Relaxed structures from a DFT study of Zn on Al's site near the interface of amorphous Al2O3 on amorphous InGaZnO4

They can include metastable forms and reference structures, such as a clean host or a free molecule. Learned potentials proposed many of the starting structures, and made any amorphous part.

A periodic cell (Al51Ga20In20O158Zn21, charge -1), relaxed in r2SCAN:
270
Lattice="11 0 0 0 11 0 0 0 25.6374" pbc="T T T"
O 7.559 9.457 0.192
O 0.283 9.884 0.19
Ga 8.311 3.744 0.302
In 2.559 3.924 0.487
Zn 6.954 0.234 0.689
Zn 3.549 0.554 0.708
O 5.702 7.154 0.662
In 9.403 9.053 1.008
Ga 5.668 5.263 1.082
O 8.947 5.333 1.079
In 3.564 7.49 1.075
O 1.376 7.696 1.129
O 5.787 3.207 1.171
In 10.943 6.112 1.207
O 3.815 5.368 1.297
O 9.105 2.66 1.583
Zn 0.005 2.853 1.618
O 3.342 9.787 1.563
O 0.397 0.925 1.681
O 3.017 2.204 1.675
Zn 1.463 9.639 1.806
O 0.933 4.423 2.208
O 5.782 0.28 2.329
O 8.757 10.573 2.381
O 9.621 7.533 2.521
Ga 5.798 2.115 2.59
O 6.354 5.511 2.869
Zn 8.418 5.803 2.949
Ga 10.338 0.255 3.008
O 4.256 7.665 3.083
Ga 2.781 2.045 3.483
Zn 8.907 2.857 3.511
O 0.386 9.705 3.455
In 4.238 9.86 3.473
O 1.018 6.686 3.684
O 7.211 2.054 3.752
O 4.564 2.654 3.899
Ga 10.722 7.971 3.949
Zn 4.948 4.67 4.01
Ga 1.296 4.842 4.008
O 2.857 0.342 4.089
In 7.326 10.911 4.063
O 9.372 4.575 4.195
Zn 2.835 7.099 4.276
In 6.005 7.287 4.263
O 10.137 1.42 4.383
O 6.007 9.348 4.405
O 1.592 2.993 4.502
O 3.168 5.175 4.603
O 7.887 6.828 4.986
Zn 1.569 10.212 5.014
O 2.917 8.837 5.096
O 8.693 10.06 5.425
O 6.126 4.168 5.541
Ga 5.561 2.401 5.564
O 10.626 8.173 5.745
O 6.424 0.845 5.846
Zn 0.061 3.087 5.877
In 8.29 4.864 5.945
O 0.82 4.984 5.925
O 5.031 6.849 6.113
In 9.695 0.613 6.329
In 2.707 4.106 6.493
In 8.612 8.214 6.519
O 3.974 2.338 6.626
O 9.309 2.741 6.615
O 0.812 10.83 6.71
Zn 0.251 6.608 6.764
In 3.867 8.344 6.904
Zn 2.522 1.035 7.223
O 9.377 6.324 7.349
O 4.115 10.432 7.287
O 1.3 2.684 7.412
Zn 5.654 5.447 7.359
O 1.734 7.748 7.579
In 6.34 10.839 7.62
O 7.369 4.502 7.795
O 7.052 8.846 7.791
Ga 0.804 9.359 7.881
O 8.459 0.467 8.043
O 4.04 4.538 8.047
In 8.082 2.595 8.414
O 6.068 1.893 8.557
Ga 4.4 2.744 8.579
O 10.123 9.084 8.62
Zn 8.509 5.567 8.989
O 4.194 8.36 9.025
O 3.317 1.202 9.143
Ga 3.879 10.26 9.174
In 0.352 3.136 9.348
O 5.953 6.175 9.265
O 1.957 9.8 9.327
O 9.387 3.824 9.531
Zn 2.296 7.638 9.549
O 10.988 1.099 9.573
In 6.317 8.195 9.656
O 5.7 10.428 9.775
In 9.364 10.909 9.881
O 2.078 3.977 9.998
Ga 10.04 7.908 10.126
Zn 1.668 0.48 10.219
O 8.366 7.086 10.231
Ga 4.764 5.302 10.34
O 0.551 6.925 10.287
O 4.706 3.422 10.409
Zn 6.128 1.299 10.509
O 8.074 1.485 10.511
O 3.272 6.441 10.751
Ga 3.072 2.986 11.292
O 9.802 9.4 11.266
In 1.371 5.357 11.555
O 2.25 1.413 11.742
In 9.153 2.784 11.738
O 0.079 3.553 11.709
O 3.387 9.381 11.815
O 5.916 8.54 11.922
O 5.516 5.962 12.016
Zn 7.629 6.282 11.984
Ga 4.273 7.544 11.954
O 5.179 1.259 12.181
O 8.241 4.543 12.444
Zn 4.999 10.361 12.356
O 2.935 4.244 12.597
O 10.161 1.119 12.796
Ga 0.992 1.293 13.081
Ga 9.818 8.999 13.068
O 8.322 7.802 13.183
Ga 2.309 9.13 13.322
O 0.411 5.701 13.363
O 0.567 8.326 13.395
Zn 4.431 4.975 13.457
O 3.313 7.357 13.48
Ga 5.916 2.037 13.644
O 7.765 2.137 13.627
Ga 6.705 8.464 13.743
Zn 10.913 3.958 13.782
O 1.569 10.762 13.921
O 5.906 3.837 14.004
O 6.233 10.214 14.036
Al 7.756 4.035 14.072
O 1.021 2.54 14.36
Al 0.621 6.932 14.519
O 9.504 9.976 14.57
In 9.326 1.153 14.8
O 9.331 3.629 14.937
O 7.498 5.597 15.017
O 3.114 9.214 15.107
O 5.784 7.633 15.207
O 5.321 1.465 15.345
Al 3.643 7.495 15.309
O 4.175 5.714 15.362
O 10.22 7.214 15.543
O 1.958 6.697 15.606
Al 6.188 10.946 15.646
Al 1.965 10.439 15.667
O 3.088 3.41 15.847
Al 5.874 5.716 15.838
Al 9.868 8.966 15.988
Al 1.405 2.526 16.1
Al 2.473 5.043 16.107
Al 8.672 6.48 16.052
O 7.826 0.327 16.199
O 2.272 1.004 16.315
Al 4.614 2.768 16.409
O 0.704 4.252 16.425
O 8.243 8.25 16.366
O 0.479 9.657 16.379
O 10.573 1.841 16.53
Al 9.857 3.55 16.702
O 5.78 4.106 16.76
O 5.55 9.759 16.781
Al 6.563 8.245 16.921
O 8.924 5.123 17.198
O 8.076 2.764 17.298
O 3.946 7.672 17.27
O 6.667 6.422 17.359
Al 7.301 4.276 17.635
O 2.74 10.157 17.694
Al 7.913 1.108 17.788
Al 4.208 9.312 17.837
O 4.331 1.927 17.922
O 2.602 5.239 17.868
O 1.567 2.537 18.122
Al 0.987 9.569 18.096
Al 2.653 1.049 18.152
Al 2.77 6.887 18.362
O 10.292 3.476 18.547
Al 1.128 4.315 18.473
O 1.395 7.934 18.562
O 10.212 9.07 18.601
O 6.495 0.497 18.655
Al 10.899 1.766 18.658
O 6.771 8.509 18.71
O 9.332 0.769 18.769
O 0.102 5.745 18.842
O 0.878 0.178 18.861
Al 7.211 6.783 19.141
Al 9.468 5.027 19.221
O 7.458 4.735 19.334
Al 10.703 7.418 19.274
O 8.943 6.817 19.353
Al 5.136 1.494 19.469
O 4.566 9.329 19.631
Al 9.488 10.27 19.678
Al 6.395 9.957 19.801
O 3.372 0.868 19.881
O 3.474 6.751 19.971
O 1.841 4.269 20.298
O 5.957 6.386 20.346
O 0.435 1.882 20.484
O 5.997 2.787 20.453
O 7.999 10.16 20.536
Al 0.966 0.175 20.744
Al 6.155 4.614 20.775
Al 4.855 7.755 20.758
O 5.584 0.337 20.89
O 2.075 9.743 20.857
O 9.777 4.691 20.951
Al 2.941 5.453 21.032
O 0.129 7.439 20.999
Al 3.766 10.455 20.951
O 10.444 10.338 21.113
Al 1.304 3.018 21.43
O 6.207 8.763 21.476
O 4.375 4.556 21.613
Al 6.594 1.644 21.822
Al 0.08 5.753 21.814
Al 1.675 8.149 21.773
O 3.625 8.249 22.018
O 8.259 2.321 22.25
O 1.853 6.266 22.167
Al 7.592 9.602 22.158
O 7.186 4.839 22.296
Al 8.867 4.175 22.384
O 2.691 2.439 22.462
O 1.008 0.418 22.568
O 0.472 3.978 22.634
O 3.877 10.927 22.761
Al 4.136 3.356 22.899
Al 10.611 10.205 22.892
O 6.986 0.086 23.032
O 9.057 9.049 23.011
O 5.609 2.394 23.124
O 9.799 5.912 23.093
Al 2.479 0.852 23.306
O 0.762 8.809 23.272
O 5.024 6.411 23.603
Al 4.139 7.878 23.638
Al 6.575 5.726 23.711
Al 9.276 7.427 23.765
Al 5.345 10.805 23.76
Al 8.691 1.7 23.872
O 9.986 0.512 24.186
O 9.314 3.524 24.191
O 7.576 7.13 24.194
Al 0.098 3.934 24.32
O 5.347 9.095 24.258
O 4.039 3.455 24.669
O 2.821 8.004 24.764
O 2.171 0.54 24.972
Al 5.704 2.632 25.019
Al 1.038 8.347 25.007
O 6.684 4.571 25.095
O 5.19 0.801 25.234
O 7.496 1.942 25.186
O 0.974 5.139 25.237
O 10.261 7.626 25.229
Al 6.548 8.187 25.199
O 0.593 2.565 25.313
Al 0.449 0.726 25.466

A periodic cell (Al51Ga20In20O158Zn21, charge +4, net moment 1 μB), relaxed in r2SCAN:
270
Lattice="11 0 0 0 11 0 0 0 25.6374" pbc="T T T"
Ga 8.309 3.703 0.08
O 7.597 9.45 0.224
O 0.314 9.897 0.228
In 2.619 3.971 0.505
Zn 3.534 0.557 0.728
O 5.75 7.148 0.694
Zn 6.87 0.134 0.795
O 9.017 5.201 1.149
Ga 5.715 5.264 1.107
In 3.626 7.516 1.112
In 9.439 9.101 1.07
O 5.8 3.205 1.171
In 0.03 6.143 1.244
O 1.44 7.721 1.165
O 3.867 5.382 1.368
Zn 0.113 2.881 1.6
O 9.151 3.003 1.612
O 3.364 9.812 1.62
O 0.283 0.966 1.692
O 3.014 2.216 1.674
Zn 1.485 9.647 1.845
O 0.955 4.467 2.227
O 5.782 0.301 2.423
O 8.749 10.633 2.439
O 9.63 7.512 2.537
Ga 5.823 2.145 2.604
O 6.413 5.526 2.9
Zn 8.431 5.845 3.015
Ga 10.337 0.288 3.101
O 4.317 7.699 3.124
Ga 2.848 2.056 3.482
O 0.376 9.727 3.48
In 4.259 9.89 3.534
Zn 8.902 2.906 3.562
O 1.032 6.72 3.7
O 7.226 2.103 3.784
O 4.612 2.715 3.918
Zn 4.956 4.734 3.977
Ga 1.333 4.886 4.018
Ga 10.714 7.981 3.983
In 7.348 10.94 4.149
O 2.893 0.385 4.178
O 9.391 4.593 4.267
Zn 2.851 7.144 4.268
In 6.034 7.343 4.332
O 1.653 3.034 4.433
O 10.124 1.499 4.467
O 6.009 9.405 4.53
O 3.197 5.225 4.615
O 7.933 6.908 5.019
Zn 1.577 10.208 5.028
O 2.937 8.854 5.127
O 8.773 10.095 5.452
Ga 5.641 2.455 5.562
O 6.138 4.267 5.589
Zn 0.139 2.98 5.697
O 10.639 8.151 5.78
O 6.551 0.944 5.934
O 0.837 4.953 5.939
In 8.349 5.018 5.983
O 5.047 6.838 6.163
In 2.771 4.12 6.445
In 9.749 0.591 6.463
O 4.085 2.388 6.637
In 8.658 8.287 6.601
O 0.816 10.81 6.718
Zn 0.289 6.586 6.768
In 3.86 8.326 6.939
O 9.678 2.688 7.001
Zn 2.681 0.959 7.113
O 1.474 2.596 7.245
Zn 5.665 5.391 7.333
O 4.115 10.425 7.314
O 9.397 6.331 7.413
O 1.738 7.742 7.595
In 6.313 10.841 7.648
O 7.413 4.471 7.782
O 7.021 8.841 7.791
Ga 0.794 9.347 7.878
O 8.401 0.447 8.1
O 4 4.558 8.12
In 8.037 2.56 8.496
O 6.035 1.911 8.65
Ga 4.358 2.709 8.603
O 10.082 9.089 8.576
In 0.17 3.075 8.803
Zn 8.495 5.558 9.027
O 3.283 1.179 9.129
O 4.176 8.347 9.068
O 5.923 6.133 9.2
Ga 3.847 10.252 9.223
O 1.92 9.805 9.344
O 10.908 1.153 9.553
O 9.369 3.845 9.625
Zn 2.237 7.691 9.566
In 6.304 8.193 9.655
O 5.678 10.411 9.794
In 9.322 10.93 9.936
Zn 1.611 0.564 10.125
O 1.628 3.872 10.094
Ga 9.972 7.933 10.086
Ga 4.626 5.287 10.202
O 8.299 7.099 10.214
O 0.484 6.967 10.286
O 4.469 3.432 10.415
Zn 6.105 1.257 10.555
O 8.047 1.517 10.552
O 3.17 6.42 10.719
Ga 2.875 3.009 11.303
O 9.753 9.392 11.26
In 1.28 5.479 11.572
O 2.18 1.391 11.742
In 9.184 2.861 11.675
O 3.377 9.362 11.799
O 0.155 3.596 11.918
O 5.449 5.916 11.89
Ga 4.237 7.536 11.908
O 5.901 8.49 11.924
Zn 7.576 6.287 11.963
O 5.141 1.238 12.195
O 8.239 4.566 12.42
Zn 4.994 10.335 12.374
O 2.818 4.294 12.603
O 10.106 1.175 12.747
Ga 9.79 8.926 13.045
Ga 0.919 1.244 13.05
O 8.295 7.756 13.184
Ga 2.288 9.13 13.294
Zn 4.386 5.001 13.388
O 0.329 5.739 13.396
O 0.559 8.31 13.376
O 3.315 7.318 13.456
Ga 5.866 2.066 13.626
O 7.716 2.191 13.643
Ga 6.691 8.447 13.754
O 5.859 3.882 13.945
O 1.508 10.752 13.909
Zn 10.943 4.042 13.969
Al 7.728 4.069 14.047
O 6.235 10.202 14.034
O 0.975 2.513 14.391
O 9.481 9.945 14.524
Al 0.611 6.968 14.557
In 9.17 1.059 14.681
O 9.311 3.735 14.919
O 7.464 5.607 15.017
O 3.077 9.209 15.072
O 5.746 7.631 15.213
O 5.31 1.475 15.329
O 4.157 5.699 15.348
Al 3.654 7.502 15.286
O 1.96 6.701 15.611
O 10.214 7.232 15.576
Al 1.924 10.429 15.642
Al 6.156 10.942 15.639
O 3.072 3.397 15.833
Al 5.851 5.72 15.842
Al 8.654 6.483 16.041
Al 9.833 8.981 15.98
Al 1.453 2.522 16.148
Al 2.503 5.056 16.089
O 7.805 0.312 16.196
O 10.552 1.859 16.214
O 2.265 0.979 16.313
O 8.213 8.254 16.348
Al 4.617 2.763 16.398
O 0.691 4.231 16.402
O 0.441 9.683 16.386
Al 9.819 3.562 16.676
O 5.779 4.097 16.751
O 5.537 9.771 16.797
Al 6.544 8.248 16.927
O 8.937 5.141 17.211
O 3.951 7.685 17.25
O 8.104 2.773 17.261
O 6.665 6.415 17.372
Al 7.304 4.291 17.62
O 2.721 10.141 17.72
Al 7.922 1.117 17.773
O 4.312 1.917 17.901
O 2.585 5.23 17.856
Al 4.204 9.316 17.852
O 1.518 2.489 18.11
Al 0.974 9.568 18.096
Al 2.658 1.011 18.154
Al 2.777 6.891 18.318
O 10.289 3.43 18.527
Al 1.141 4.291 18.476
O 1.368 7.902 18.525
O 10.204 9.054 18.603
O 6.517 0.525 18.673
O 9.379 0.777 18.731
O 6.798 8.517 18.717
O 0.88 0.164 18.925
Al 10.927 1.778 18.87
O 0.11 5.683 18.959
Al 7.23 6.795 19.143
Al 10.702 7.391 19.196
O 7.478 4.72 19.333
Al 9.44 4.979 19.274
Al 5.132 1.511 19.44
O 8.971 6.797 19.408
O 4.592 9.35 19.645
Al 9.511 10.27 19.679
Al 6.423 9.966 19.8
O 3.392 0.882 19.882
O 3.516 6.758 19.911
O 1.901 4.189 20.254
O 5.964 2.82 20.425
O 5.987 6.398 20.361
O 0.449 1.864 20.594
O 8.025 10.182 20.551
Al 1.002 0.136 20.799
Al 6.152 4.636 20.768
Al 4.872 7.761 20.755
O 5.609 0.358 20.916
Al 2.977 5.426 20.911
O 2.147 9.745 20.89
O 9.742 4.585 21.013
O 0.185 7.445 20.981
Al 3.824 10.5 20.961
O 10.486 10.267 21.116
Al 1.387 3.007 21.471
O 6.211 8.784 21.487
O 4.362 4.568 21.621
Al 6.534 1.703 21.761
Al 0.032 5.653 21.839
Al 1.774 8.223 21.836
O 1.781 6.313 21.946
O 3.647 8.164 22.053
Al 7.629 9.553 22.152
O 8.217 2.202 22.259
O 7.174 4.778 22.294
Al 8.778 3.972 22.378
O 2.741 2.391 22.479
O 1.03 0.367 22.611
O 0.614 4.04 22.647
O 3.91 10.893 22.792
Al 4.15 3.361 22.917
Al 10.631 10.165 22.912
O 9.088 9.024 23.006
O 7.082 0.039 23.139
O 5.61 2.359 23.138
O 9.928 6.036 23.109
Al 2.503 0.822 23.343
O 0.791 8.775 23.298
O 5.061 6.38 23.635
Al 6.619 5.718 23.706
Al 4.195 7.851 23.677
Al 8.421 1.244 23.788
Al 9.325 7.449 23.825
Al 5.368 10.776 23.8
O 9.323 3.694 24.117
O 9.938 0.406 24.173
O 7.625 7.107 24.226
Al 0.101 3.97 24.311
O 5.397 9.072 24.281
O 4.063 3.455 24.684
O 2.859 7.99 24.783
O 2.159 0.561 25.007
Al 5.696 2.607 25.045
O 6.705 4.573 25.096
Al 1.08 8.355 25.051
O 7.534 1.927 25.192
Al 6.6 8.166 25.226
O 5.218 0.774 25.274
O 0.499 2.555 25.286
O 1.022 5.134 25.261
O 10.28 7.637 25.316
Al 0.412 0.732 25.462

A periodic cell (Al51Ga20In20O158Zn21, charge +3), relaxed in r2SCAN:
270
Lattice="11 0 0 0 11 0 0 0 25.6374" pbc="T T T"
O 7.572 9.476 0.248
Ga 8.288 3.751 0.279
O 0.276 9.914 0.254
In 2.582 3.955 0.506
Zn 6.924 0.236 0.705
Zn 3.539 0.544 0.69
O 5.702 7.178 0.668
Ga 5.689 5.29 1.097
O 8.975 5.311 1.104
In 3.575 7.515 1.093
O 1.394 7.721 1.149
In 9.413 9.094 1.07
O 5.847 3.233 1.189
In 10.962 6.144 1.169
O 3.838 5.388 1.349
O 9.105 2.747 1.636
Zn 0.025 2.89 1.649
O 3.348 9.815 1.615
O 0.391 0.969 1.749
O 3.076 2.205 1.66
Zn 1.469 9.645 1.852
O 0.929 4.485 2.2
O 5.832 0.302 2.388
O 9.646 7.535 2.547
O 8.791 10.622 2.474
Ga 5.806 2.136 2.597
O 6.402 5.556 2.89
Zn 8.451 5.82 2.961
Ga 10.37 0.302 3.111
O 4.316 7.698 3.107
Ga 2.852 2.037 3.459
Zn 8.869 2.877 3.543
O 0.401 9.73 3.509
In 4.287 9.894 3.501
O 1.062 6.729 3.741
O 7.163 2.125 3.854
O 4.603 2.713 3.914
Zn 4.982 4.716 3.985
Ga 1.336 4.882 3.992
Ga 10.732 7.985 3.986
In 7.376 10.932 4.145
O 2.93 0.38 4.198
O 9.369 4.568 4.252
Zn 2.883 7.131 4.274
In 6.055 7.335 4.311
O 1.641 3.021 4.385
O 10.113 1.486 4.501
O 6.031 9.395 4.491
O 3.207 5.208 4.593
O 7.945 6.905 5.034
Zn 1.609 10.198 5.032
O 2.968 8.841 5.124
Ga 5.712 2.434 5.522
O 8.775 10.078 5.486
O 6.164 4.26 5.587
Zn 0.148 2.951 5.681
O 10.657 8.138 5.793
O 0.852 4.919 5.926
O 6.586 0.908 5.957
In 8.338 5.008 5.974
O 5.061 6.819 6.138
In 2.801 4.086 6.416
In 9.766 0.564 6.497
O 4.14 2.372 6.616
In 8.674 8.264 6.614
Zn 0.307 6.555 6.748
O 0.836 10.781 6.723
In 3.889 8.301 6.936
O 9.722 2.663 7.042
Zn 2.743 0.938 7.074
O 1.511 2.56 7.213
Zn 5.681 5.375 7.337
O 4.15 10.396 7.307
O 9.425 6.304 7.413
O 1.759 7.705 7.596
In 6.353 10.827 7.673
O 7.456 4.448 7.799
O 7.035 8.817 7.804
Ga 0.806 9.311 7.87
O 4.012 4.537 8.105
O 8.433 0.429 8.151
In 8.075 2.554 8.536
Ga 4.384 2.696 8.588
O 10.105 9.062 8.593
O 6.061 1.902 8.668
In 0.211 3.06 8.783
Zn 8.546 5.528 9.038
O 3.312 1.157 9.096
O 4.193 8.323 9.065
O 5.932 6.116 9.203
Ga 3.869 10.228 9.214
O 1.943 9.775 9.331
O 10.933 1.146 9.557
Zn 2.256 7.663 9.566
O 9.435 3.83 9.686
In 6.322 8.159 9.661
O 5.691 10.393 9.804
In 9.347 10.95 10.012
Zn 1.645 0.548 10.073
O 1.616 3.888 10.094
Ga 9.983 7.929 10.107
Ga 4.638 5.27 10.198
O 8.323 7.071 10.228
O 0.498 6.965 10.326
O 4.461 3.418 10.416
Zn 6.11 1.253 10.565
O 8.052 1.536 10.571
O 3.178 6.396 10.72
Ga 2.846 3.021 11.285
O 9.767 9.377 11.29
In 1.245 5.444 11.577
O 2.189 1.378 11.697
In 9.202 2.844 11.743
O 3.389 9.328 11.787
O 5.45 5.891 11.906
Ga 4.253 7.5 11.906
O 5.915 8.463 11.925
Zn 7.59 6.275 11.983
O 5.146 1.214 12.201
O 0.15 3.596 12.192
O 8.232 4.554 12.434
Zn 4.995 10.312 12.37
O 2.792 4.295 12.612
O 10.089 1.064 12.688
Ga 0.903 1.166 12.969
Ga 9.787 8.958 13.092
O 8.311 7.762 13.207
Ga 2.306 9.064 13.286
Zn 4.407 4.938 13.361
O 0.254 5.73 13.448
O 3.308 7.308 13.448
O 0.545 8.251 13.403
Ga 5.891 2.03 13.63
O 7.735 2.142 13.609
Ga 6.697 8.435 13.756
O 1.519 10.69 13.869
O 5.882 3.851 13.969
O 6.235 10.183 14.033
Zn 0.191 3.983 14.051
Al 7.762 4.021 14.056
O 0.959 2.328 14.365
Al 0.581 6.953 14.642
O 9.511 9.975 14.578
In 9.28 1.141 14.751
O 9.327 3.549 14.921
O 7.505 5.57 15.013
O 3.115 9.199 15.06
O 5.745 7.592 15.198
O 5.323 1.453 15.332
O 4.162 5.677 15.317
Al 3.669 7.485 15.282
O 1.986 6.712 15.609
Al 1.951 10.407 15.623
Al 6.183 10.928 15.638
O 10.202 7.237 15.662
O 3.085 3.366 15.809
Al 5.864 5.679 15.794
O 0.72 4.28 15.925
Al 2.526 5.032 16.03
Al 9.825 8.999 16.049
Al 1.413 2.494 16.111
Al 8.626 6.494 16.081
O 7.82 0.342 16.193
O 2.261 0.968 16.291
O 8.18 8.272 16.336
Al 4.615 2.738 16.396
O 0.478 9.655 16.358
O 10.572 1.862 16.564
Al 9.707 3.482 16.707
O 5.76 4.091 16.746
O 5.529 9.745 16.768
Al 6.518 8.224 16.919
O 8.926 5.114 17.197
O 8.047 2.782 17.337
O 6.685 6.386 17.34
O 3.942 7.648 17.262
Al 7.259 4.316 17.648
O 2.741 10.148 17.68
Al 7.885 1.106 17.792
O 2.467 5.211 17.805
Al 4.202 9.294 17.841
O 4.314 1.917 17.912
O 1.57 2.593 18.041
Al 2.652 1.038 18.144
Al 0.99 9.582 18.069
Al 2.732 6.865 18.325
O 10.345 3.524 18.493
O 1.369 7.936 18.541
Al 10.887 1.767 18.598
O 10.193 9.096 18.557
O 6.473 0.495 18.653
Al 1.175 4.279 18.69
O 6.734 8.489 18.706
O 0.894 0.206 18.818
O 9.322 0.789 18.761
O 0.14 5.735 18.967
Al 7.2 6.783 19.149
Al 9.452 5.034 19.222
O 7.463 4.759 19.346
O 8.954 6.831 19.31
Al 10.697 7.447 19.253
Al 5.123 1.511 19.469
O 4.546 9.336 19.634
Al 9.474 10.287 19.666
Al 6.378 9.955 19.801
O 3.344 0.897 19.882
O 3.46 6.718 19.93
O 0.455 1.921 20.425
O 1.91 4.218 20.359
O 5.945 6.393 20.354
O 5.979 2.807 20.458
O 7.991 10.152 20.523
Al 0.979 0.202 20.71
Al 4.837 7.764 20.742
Al 6.149 4.628 20.803
O 5.566 0.353 20.888
O 2.083 9.764 20.858
Al 3.771 10.494 20.948
O 9.746 4.702 20.956
O 0.11 7.478 20.999
Al 2.96 5.469 21.062
O 10.46 10.348 21.082
Al 1.305 2.973 21.493
O 6.186 8.78 21.472
O 4.382 4.588 21.67
Al 6.587 1.658 21.825
Al 0.035 5.754 21.831
Al 1.678 8.2 21.793
O 3.604 8.197 22.021
O 1.796 6.29 22.121
Al 7.584 9.609 22.155
O 8.254 2.333 22.255
O 7.179 4.854 22.315
Al 8.846 4.164 22.401
O 0.997 0.487 22.528
O 2.701 2.449 22.516
O 0.445 3.981 22.636
O 3.869 10.918 22.769
Al 4.145 3.366 22.939
Al 10.605 10.248 22.877
O 6.995 0.105 23.027
O 9.062 9.075 22.999
O 5.609 2.389 23.145
O 9.782 5.947 23.099
Al 2.47 0.843 23.316
O 0.768 8.864 23.281
Al 6.585 5.758 23.726
O 5.022 6.434 23.651
Al 4.149 7.915 23.655
Al 9.277 7.467 23.782
Al 5.351 10.832 23.76
Al 8.683 1.69 23.872
O 9.996 0.523 24.191
O 9.311 3.536 24.201
O 7.581 7.164 24.213
Al 0.101 3.927 24.335
O 5.366 9.123 24.265
O 4.065 3.479 24.705
O 2.827 8.049 24.779
O 2.143 0.524 24.976
Al 5.708 2.638 25.041
Al 1.046 8.401 25.026
O 6.698 4.609 25.111
O 7.512 1.956 25.21
O 0.998 5.144 25.22
O 10.27 7.662 25.247
Al 6.562 8.222 25.219
O 5.199 0.807 25.255
O 0.578 2.572 25.352
Al 0.437 0.742 25.509
